Calculated properties

crystal  method  band offset VBM(film) − VBM(substrate) [eV]  band offset CBM(film) − CBM(substrate) [eV]
Ar(110) (Fm-3m)/YPtSb(110) (F-43m) heterointerface  r²SCAN+rVV10 with HSE06 band edges  -7.90  1.87
ZnS(110) (F-43m)/ZnSe2(110) (Pa-3) heterointerface  r²SCAN+rVV10 with HSE06 band edges  -1.37  0.383